* tetragonal YZrAs (space group P4/nmm, #129), phosphorus on the arsenic site, 1 out of 8: r2SCAN density of states within about 0.4 eV of the Fermi level 0.724 states/eV per atom
* tetragonal Hf₄Pd (space group I4/mmm, #139): r2SCAN density of states within about 0.4 eV of the Fermi level 0.936 states/eV per atom
* tetragonal Ti₄MoAl₃ (space group P4/mmm, #123), germanium on the aluminum site (site 2 of 3), 1 out of 12: r2SCAN density of states within about 0.4 eV of the Fermi level 0.724 states/eV per atom
* V2MoSe6 (space group P-1), Ta substituting for Mo, 1 in 4: rVV10 density of states within about 0.4 eV of the Fermi level 0.530 states/eV per atom
* hexagonal NbMo₃S₂Se₆ (space group P6̄m2, #187), tellurium on the selenium site (site 3 of 3), 1 out of 18: rev-vdW-DF2 density of states within about 0.4 eV of the Fermi level 0.205 states/eV per atom
* orthorhombic Ba₅ZnIn₂ (space group Pbam, #55): PBEsol density of states within about 0.4 eV of the Fermi level 0.985 states/eV per atom, shear modulus (Hill average) 10.84 GPa, Young's modulus (Hill average) 27.34 GPa, Poisson's ratio (Hill average) 0.261, longitudinal speed of sound in a polycrystal 2.526 km/s, transverse speed of sound in a polycrystal 1.436 km/s
* tetragonal MnPd₆Al (space group P4/mmm, #123), neutral vacant palladium site (next to 4 Mn and 8 Pd), 32-atom supercell: r2SCAN density of states within about 0.4 eV of the Fermi level 0.726 states/eV per atom, spin polarisation near the Fermi level -4.11 %, net spin moment of the cell 18.4 μB, largest spin moment on one atom 4.253 μB
* tetragonal Zr₂ZnIn (space group P4/mmm, #123), neutral interstitial indium, 32-atom supercell: PBEsol (remark: doubtful: a label or description may not fit the structure that was computed) density of states within about 0.4 eV of the Fermi level 0.750 states/eV per atom